zinc-blende MgTe, Si replacing Te, on 1 of 16 sublattice sites / r²SCAN+D3(BJ) / net spin magnetic moment per cell 2 Bohr magnetons / highest spin magnetic moment among all atomic sites 0.755 Bohr magnetons
K2SO3 (P-3m1), Cl replacing O, on 1 of 18 sublattice sites / PBEsol+D3(BJ) / net spin magnetic moment per cell 1 Bohr magnetons / highest spin magnetic moment among all atomic sites 0.323 Bohr magnetons
MnNiCl6 (P-31m), neutral Cl interstitial, 24-atom supercell / r2SCAN / net spin magnetic moment per cell 16 Bohr magnetons / highest spin magnetic moment among all atomic sites 3.660 Bohr magnetons
ScZn2BiO6 (R3), neutral Sc-on-Zn antisite (site 1 of 2), 40-atom cell / r2SCAN / net spin magnetic moment per cell 1 Bohr magnetons / highest spin magnetic moment among all atomic sites 0.175 Bohr magnetons
BaInTaO5 (C2/c), neutral Ba-site vacancy, 32-atom supercell / MS0 / net spin magnetic moment per cell 2 Bohr magnetons / highest spin magnetic moment among all atomic sites 0.511 Bohr magnetons
Cr2InSe4 (I4_1/amd), Zn replacing In, on 1 of 4 sublattice sites / HSE06 / net spin magnetic moment per cell 26.57 Bohr magnetons / highest spin magnetic moment among all atomic sites 3.363 Bohr magnetons
Y2CoAl (P4/mmm), Zn substituting for Al, 1 in 8 / r2SCAN (remark: doubtful) / net spin magnetic moment per cell 6.314 Bohr magnetons
NaTi2Cl6 (P-31m), neutral Ti-site vacancy, 27-atom supercell / r2SCAN / net spin magnetic moment per cell 5 Bohr magnetons / highest spin magnetic moment among all atomic sites 1.076 Bohr magnetons